formula & system & functional & remark & stretching force constant between Li and N (the nearest N) [eV/Å²] & stretching force constant between Li and N (the 2nd nearest N) [eV/Å²] & stretching force constant between Li and N (the 3rd to 4th nearest N) [eV/Å²] \\
\hline
AlN & substitutional Li on the Al site ($\mathrm{Li_{Al}}$), neutral defect with 2 unpaired electrons & DFT (PBEsol) & its small supercell probably lowers the symmetry; rough, as its electronic state depends on the k-points; sensitive to a small gap between the defect's levels & 2.5 & 0.8 & 0.6 \\